DFT results

Q: What does DFT-r2SCAN give for Ba2N2I (C2/c)?
A: The I-site bond length averaged over the 6 nearest neighbours is 3.626 Å.